First-principles data

With HSE06+D3(BJ)//r2SCAN+rVV10, we obtain for a 4-atom Pd cluster on Si(111), with one CH3 on each top Si atom (lowest form found, unreacted with the surface) (remark: the same calculation in r2SCAN+rVV10 missed its lab check; a much lower form may have been missed; rests on an intact structure that is metastable against reacting with the surface) a binding energy per atom relative to free atoms (positive = bound) of 1.65 eV and a fragmentation energy, N → 2 + 2 atoms, both fragments adsorbed of 0.61 eV.

With DFT-PBEsol, we obtain for Pt_3 cluster on the clean GaN(10-10) surface (most stable structure located, not reacted with the substrate) (remark: the same calculation in r2SCAN+rVV10 missed its lab check; the program warned about an electronic state) a binding energy per atom relative to free atoms (positive = bound) of 4.82 eV.

Calculations on iron cluster (n = 4) on a bare monoclinic-phase HfO2(-111) substrate (most stable structure located, not reacted with the substrate) with HSE06+D3(BJ)//r2SCAN+rVV10 (remark: the same calculation in r2SCAN+rVV10 missed its lab check; the program warned about an electronic state) yield a binding energy per atom relative to free atoms (positive = bound) of 2.22 eV and a fragmentation energy, N → 2 + 2 atoms, both fragments adsorbed of 1.36 eV.

Calculations on a 4-atom In cluster on monolayer MoS2 (lowest form found, unreacted with the surface) with r2SCAN+rVV10 in VASP (remark: this method missed its lab check; a larger cell may hold a lower, longer shape) yield a binding energy per atom relative to free atoms (positive = bound) of 1.80 eV.